Within r2SCAN, phospham (PN<sub>2</sub>H) (P2<sub>1</sub>2<sub>1</sub>2<sub>1</sub>, no. 19) is found to have an electronic dielectric constant of 3.53, an ionic dielectric constant of 2.90, an optical index n of 1.88, a birefringence δ of 0.109, a reflectivity below the band gap of 0.093 and an electronic polarizability of 4.23 Å³ per formula unit.

K<sub>3</sub>GdF<sub>6</sub> (P2<sub>1</sub>/c, no. 14) was studied in r2SCAN and HSE06, where its electronic dielectric constant equals 1.92, its optical index n equals 1.38, its birefringence δ equals 0.008, its reflectivity below the band gap equals 0.026, its electronic polarizability equals 10.5 Å³ per formula unit and its highest polar LO phonon frequency equals 441 cm-1.

Na2ZnAlF7 (Imma) was studied in HSE06, where its electronic dielectric constant equals 1.91, its optical index n equals 1.38, its birefringence δ equals 0.004, its reflectivity below the band gap equals 0.026 and its electronic polarizability equals 7.29 Å³ per formula unit.

KAg<sub>3</sub>Se<sub>2</sub> (C2/m, no. 12) was studied in r2SCAN, where its electronic dielectric constant equals 8.07, its ionic dielectric constant equals 16.2, its optical index n equals 2.84, its birefringence δ equals 0.296, its reflectivity below the band gap equals 0.230 and its electronic polarizability equals 24.3 Å³ per formula unit.